Calculated properties

SH/H-terminated Ge(100)-(2×1) (one of each per dimer, all SH on the same side of the dimer row), surface S atom (bonded to H and Ge, and to Zn of the adsorbate; 0.2 Å below the adsorbate-free surface's top heavy atom) beside the adsorbed product of the step S-H* + ZnEt2 → S-ZnEt* + C2H6, surface coverage 0.78 nm⁻²
functional: r2SCAN ΔSCF on r2SCAN+rVV10 geometries
remark: its lab check passed, but had no case like this; the product may have lower forms
core-level S 2p3/2 binding energy (from the vacuum level of the adsorbate-free surface, calibrated to one measured line): 167.65 eV